compound; symmetry; theory; mean distance from Pb to its 3 nearest neighbours [Å]; mean distance from Sn to its 3 nearest neighbours [Å]
SnPbHgO2Cl2; Cm; r2SCAN; 2.450; 2.254
Sn2PbS2I2; C2/m; r2SCAN; 2.989; 2.799